Calculated properties

1. HZO (HfZrO4) (space group No. 4), point defect Au_Hf, ordered alloy: DD-RSH-CAM (remark: spin-orbit coupling matters here, and is left out; less sure for a partly filled d or f shell) (2-/3-) triple acceptor level above the valence band 3.95 eV, (2-/3-) triple acceptor level below the conduction band 2.77 eV
2. rutile magnesium fluoride, point defect Se_F: hybrid DFT (HSE06) (remark: the host's gap may be too narrow; not checked against measurements) (0/-) acceptor level above the valence band 5.84 eV, (0/-) acceptor level below the conduction band 3.63 eV
3. GaAl3P4 (space group No. 215), point defect Cr_i, ordered alloy: r2SCAN with HSE06 band edges (remark: a lower state may be missing; less sure for a partly filled d or f shell; a charge may not be stable) (2+/+) double donor level above the valence band 0.22 eV, (2+/+) double donor level below the conduction band 2.08 eV
4. ferroelectric lithium niobate, point defect Br_O: r2SCAN with HSE06 band edges + a polaron self-interaction correction (remark: the host's gap is unsure; this method missed its lab check) (+/0) donor level above the valence band 4.33 eV, (+/0) donor level below the conduction band 0.70 eV